## H-terminated Si(100)-(2×1) (one H per dimer atom), etch step (*Si)2(*SiH)Si• + SF6(g) → (*Si)2(*SiH)SiF + SF5(g) (the dangling bond taking F from SF6), simulation cell of 1.18 nm²
r2SCAN+rVV10 results
change in the cell's outward dipole (at the transition state, from the surface before the step): -0.22 e Å
Hirshfeld charge of the reacting Si atom (at the transition state): 0.08 e
Hirshfeld charge of the reacting S atom (at the transition state): 0.61 e
Hirshfeld charge of the reacting F atom (at the transition state): -0.15 e
change in the cell's outward dipole (after the step, with any gaseous product gone, from the surface before the step): -0.12 e Å